Calculated properties

DFT (PBE) run on MoPt2-type VPt2(010), 7.6 Å film finished: E_vac − E_F = 4.4 eV
DFT (PBEsol) run on α-trititanium pentoxide(001), 14.9 Å film finished: E_vac − E_F = 3.2 eV
DFT (PBE) run on hR3-calcium disilicide(10-11), 9.7 Å film finished: E_vac − E_F = 3.9 eV
PBE+D3(BJ) run on monoclinic TaMo2S5Se (space group Cm, no. 8), free-standing 2D crystal, 2 layers (remark: doubtful) finished: E_vac − E_F = 5.8 eV
DFT (PBEsol) run on tetragonal YPd2Sb2(100) (space group P4/nmm, no. 129), 8.9 Å film finished: E_vac − E_F = 4.1 eV
r2SCAN+rVV10 run on B2 ScAg(110) (space group Pm-3m, no. 221), 7.3 Å film finished: E_vac − E_F = 3.7 eV
DFT (LDA) run on cubic tin(110) (space group Fm-3m, no. 225), 5.1 Å film finished: E_vac − E_F = 4.3 eV [experiment: Sn (γ): work function 4.38 eV (outgassed surface, photoelectric threshold)]
WC run on tetragonal Ta2WRu(110) (space group P4/mmm, no. 123), 11.2 Å film finished: E_vac − E_F = 4.5 eV
DFT (PBE) run on monoclinic AlCu(001) (space group C2/m, no. 12), 13.0 Å film finished: E_vac − E_F = 4.4 eV
DFT (PBEsol) run on rutile tungsten dioxide(100) (space group P42/mnm, no. 136), 7.5 Å film finished: E_vac − E_F = 5.9 eV [experiment: WO2 (P21/c): work function 4.95 eV]
DFT (LDA) run on B2 MgAu (space group Pm-3m), (110) surface, 4.6 Å film finished: E_vac − E_F = 3.8 eV
optB88-vdW run on rhombohedral ordered Ta0.5Nb0.5Fe2Al(11-20) (space group R-3m, no. 166), 8.4 Å film (remark: doubtful) finished: E_vac − E_F = 4.4 eV